formula, space group, system, functional, result
CaLaAsSe, R3m, -, DFT (PBEsol), mean atomic volume 27.3 Å3/atom
La8Sb5Te, I-4, "lead dopant on an antimony site (PbSb) (site 2 of 2), site fraction 1/10", DFT (PBEsol), energy of substitution 1.25 eV